DFT results

crystal	symmetry	theory	result
Cs2PoO3	P21/c	an optimally tuned hybrid (PBE-based, with a spin-orbit correction)	calculated excess of the least direct gap over the band gap, by the optimally tuned hybrid 0.00 eV
YGaGeO5	Pbam	an optimally tuned hybrid (PBE-based, with a spin-orbit correction)	calculated excess of the least direct gap over the band gap, by the optimally tuned hybrid 0.01 eV
LuI2Br	C2/m	an optimally tuned hybrid (PBE-based, with a spin-orbit correction)	calculated excess of the least direct gap over the band gap, by the optimally tuned hybrid 0.06 eV
LuAlSnO5	Pbam	an optimally tuned hybrid (PBE-based, with a spin-orbit correction)	calculated excess of the least direct gap over the band gap, by the optimally tuned hybrid 0.10 eV
Na2ZnGeSe4	I-4	an optimally tuned hybrid (PBE-based, with a spin-orbit correction)	calculated excess of the least direct gap over the band gap, by the optimally tuned hybrid 0.00 eV
In2SeS2	I41md	an optimally tuned hybrid (PBE-based, with a spin-orbit correction)	calculated excess of the least direct gap over the band gap, by the optimally tuned hybrid 0.00 eV
ordered K0.5Na0.5B5C	I4mm	an optimally tuned hybrid (PBE-based)	calculated excess of the least direct gap over the band gap, by the optimally tuned hybrid 0.13 eV; tuned share of exact exchange at short range 27.4 %; spread of the Wannier function that it's tuned on 1.90 Å²
Ca2InS2Br3	C2/m	an optimally tuned hybrid (PBE-based, with a spin-orbit correction)	calculated excess of the least direct gap over the band gap, by the optimally tuned hybrid 0.00 eV
ThWO4(TeO3)	P21/c	an optimally tuned hybrid (PBE-based, with a spin-orbit correction)	calculated excess of the least direct gap over the band gap, by the optimally tuned hybrid 0.00 eV
In2Ga4O9	P63/mcm	an optimally tuned hybrid (PBE-based, with a spin-orbit correction)	calculated excess of the least direct gap over the band gap, by the optimally tuned hybrid 0.12 eV
LiCuO2	C2/m	an optimally tuned hybrid (PBE-based, with a spin-orbit correction)	calculated excess of the least direct gap over the band gap, by the optimally tuned hybrid 0.47 eV
HgSiSe3	C2221	an optimally tuned hybrid (PBE-based, with a spin-orbit correction)	calculated excess of the least direct gap over the band gap, by the optimally tuned hybrid 0.00 eV
zinc germanium nitride	Pmc21	an optimally tuned hybrid (PBE-based, with a spin-orbit correction)	calculated excess of the least direct gap over the band gap, by the optimally tuned hybrid 0.00 eV
K3Sn3Sb2As	Cmc21	an optimally tuned hybrid (PBE-based, with a spin-orbit correction)	calculated excess of the least direct gap over the band gap, by the optimally tuned hybrid 0.06 eV
MgGaI3	R-3	an optimally tuned hybrid (PBE-based, with a spin-orbit correction)	calculated excess of the least direct gap over the band gap, by the optimally tuned hybrid 0.27 eV
Na2CaZrO4	P1	an optimally tuned hybrid (PBE-based, with a spin-orbit correction)	calculated excess of the least direct gap over the band gap, by the optimally tuned hybrid 0.04 eV
CdSb2O6	P-31m	an optimally tuned hybrid (PBE-based, with a spin-orbit correction)	calculated excess of the least direct gap over the band gap, by the optimally tuned hybrid 0.36 eV
Sr2LuIn3O8	Pmn21	an optimally tuned hybrid (PBE-based, with a spin-orbit correction)	calculated excess of the least direct gap over the band gap, by the optimally tuned hybrid 0.11 eV
AuPH2	I-42d	an optimally tuned hybrid (PBE-based, with a spin-orbit correction)	calculated excess of the least direct gap over the band gap, by the optimally tuned hybrid 0.00 eV
RbB5C	Pm	an optimally tuned hybrid (PBE-based, with a spin-orbit correction)	calculated excess of the least direct gap over the band gap, by the optimally tuned hybrid 0.02 eV
Li2(NH2)Br	Pmmn	an optimally tuned hybrid (PBE-based, with a spin-orbit correction)	calculated excess of the least direct gap over the band gap, by the optimally tuned hybrid 0.04 eV
RbLiWO4	I-4	an optimally tuned hybrid (PBE-based, with a spin-orbit correction)	calculated excess of the least direct gap over the band gap, by the optimally tuned hybrid 0.00 eV
GeWO4	C2/c	an optimally tuned hybrid (PBE-based, with a spin-orbit correction)	calculated excess of the least direct gap over the band gap, by the optimally tuned hybrid 0.00 eV
indium oxyiodide	Pmmn	an optimally tuned hybrid (PBE-based, with a spin-orbit correction)	calculated excess of the least direct gap over the band gap, by the optimally tuned hybrid 0.14 eV